Calculated properties

AgCl₄KSr (space group P2₁/m, monoclinic) by r2SCAN+rVV10 shifted to the HSE06 gap → direct-transition absorption onset at α = 1 × 10⁴ cm⁻¹ 4.98 eV, computed absorption onset relative to the band gap 0.30 eV, direct-transition absorption onset at α = 10 × 10⁴ cm⁻¹ 6.21 eV, direct-transition absorption coefficient α(589 nm) 0.00 per μm, ideal solar cell efficiency for a 0.5 μm thick absorber with direct absorption only 0.0 %
Al₂FeO₈Te (space group Cmmm, orthorhombic) by r2SCAN+U shifted to the HSE06 gap → direct-transition absorption onset at α = 1 × 10⁴ cm⁻¹ 3.30 eV, computed absorption onset relative to the band gap 0.35 eV, direct-transition absorption onset at α = 10 × 10⁴ cm⁻¹ 3.85 eV, direct-transition absorption coefficient α(589 nm) 0.00 per μm, ideal solar cell efficiency for a 0.5 μm thick absorber with direct absorption only 2.3 %
Cs₂S₂SeSn (space group C2/m, monoclinic) by r2SCAN+rVV10 shifted to the HSE06 gap → direct-transition absorption onset at α = 1 × 10⁴ cm⁻¹ 3.31 eV, computed absorption onset relative to the band gap 0.21 eV, direct-transition absorption onset at α = 10 × 10⁴ cm⁻¹ 3.73 eV, direct-transition absorption coefficient α(589 nm) 0.00 per μm, ideal solar cell efficiency for a 0.5 μm thick absorber with direct absorption only 2.0 %
Br₄KLiRb₂ (space group Imma, orthorhombic) by r2SCAN+rVV10 shifted to the HSE06 gap → direct-transition absorption onset at α = 1 × 10⁴ cm⁻¹ 5.37 eV, computed absorption onset relative to the band gap 0.01 eV, direct-transition absorption onset at α = 10 × 10⁴ cm⁻¹ 6.19 eV, direct-transition absorption coefficient α(589 nm) 0.00 per μm, ideal solar cell efficiency for a 0.5 μm thick absorber with direct absorption only 0.0 %
HgC₄N₂H₄Br₂ (space group C2/m, monoclinic) by r2SCAN+rVV10 shifted to the HSE06 gap → direct-transition absorption onset at α = 1 × 10⁴ cm⁻¹ 3.43 eV, computed absorption onset relative to the band gap 0.36 eV, direct-transition absorption onset at α = 10 × 10⁴ cm⁻¹ 3.55 eV, direct-transition absorption coefficient α(589 nm) 0.00 per μm, ideal solar cell efficiency for a 0.5 μm thick absorber with direct absorption only 1.4 %
CoC2N4H2 (space group Pnnm) by r2SCAN shifted to the HSE06 gap → direct-transition absorption onset at α = 1 × 10⁴ cm⁻¹ 3.76 eV, computed absorption onset relative to the band gap 0.43 eV, direct-transition absorption onset at α = 10 × 10⁴ cm⁻¹ 4.34 eV, direct-transition absorption coefficient α(589 nm) 0.00 per μm, ideal solar cell efficiency for a 0.5 μm thick absorber with direct absorption only 0.6 %
NaTbGeO4 (space group Pnma) by r2SCAN shifted to the HSE06 gap (remark: 4f levels left out) → direct-transition absorption onset at α = 1 × 10⁴ cm⁻¹ 5.72 eV, computed absorption onset relative to the band gap 0.25 eV, direct-transition absorption onset at α = 10 × 10⁴ cm⁻¹ 6.52 eV, direct-transition absorption coefficient α(589 nm) 0.00 per μm, ideal solar cell efficiency for a 0.5 μm thick absorber with direct absorption only 0.0 %
Sr3PbBr8 (space group C222) by r2SCAN+rVV10 shifted to the HSE06 gap → direct-transition absorption onset at α = 1 × 10⁴ cm⁻¹ 5.06 eV, computed absorption onset relative to the band gap 0.17 eV, direct-transition absorption onset at α = 10 × 10⁴ cm⁻¹ 5.10 eV, direct-transition absorption coefficient α(589 nm) 0.00 per μm, ideal solar cell efficiency for a 0.5 μm thick absorber with direct absorption only 0.0 %
As₃F₁₅Sr (space group P2₁2₁2₁, orthorhombic) by r2SCAN shifted to the HSE06 gap → direct-transition absorption onset at α = 1 × 10⁴ cm⁻¹ 7.38 eV, computed absorption onset relative to the band gap 0.05 eV, direct-transition absorption onset at α = 10 × 10⁴ cm⁻¹ 7.46 eV, direct-transition absorption coefficient α(589 nm) 0.00 per μm, ideal solar cell efficiency for a 0.5 μm thick absorber with direct absorption only 0.0 %
Cl₆CsPbSc (space group P312, trigonal) by r2SCAN+rVV10 shifted to the HSE06 gap → direct-transition absorption onset at α = 1 × 10⁴ cm⁻¹ 5.01 eV, computed absorption onset relative to the band gap 0.04 eV, direct-transition absorption onset at α = 10 × 10⁴ cm⁻¹ 5.01 eV, direct-transition absorption coefficient α(589 nm) 0.00 per μm, ideal solar cell efficiency for a 0.5 μm thick absorber with direct absorption only 0.0 %
NaNb₃O₈ (space group Ibam, orthorhombic) by r2SCAN shifted to the HSE06 gap → direct-transition absorption onset at α = 1 × 10⁴ cm⁻¹ 3.94 eV, computed absorption onset relative to the band gap 0.15 eV, direct-transition absorption onset at α = 10 × 10⁴ cm⁻¹ 4.61 eV, direct-transition absorption coefficient α(589 nm) 0.00 per μm, ideal solar cell efficiency for a 0.5 μm thick absorber with direct absorption only 0.1 %
AgO₃P (space group P2₁/c, monoclinic) by r2SCAN shifted to the HSE06 gap → direct-transition absorption onset at α = 1 × 10⁴ cm⁻¹ 4.66 eV, computed absorption onset relative to the band gap 0.84 eV, direct-transition absorption onset at α = 10 × 10⁴ cm⁻¹ 6.31 eV, direct-transition absorption coefficient α(589 nm) 0.00 per μm, ideal solar cell efficiency for a 0.5 μm thick absorber with direct absorption only 0.0 %